crystal  symmetry  theory  bulk modulus [GPa]
Pd2As  P-62m, No. 189  r2SCAN  153
PdRhZr4  P4/mmm, No. 123  r2SCAN  134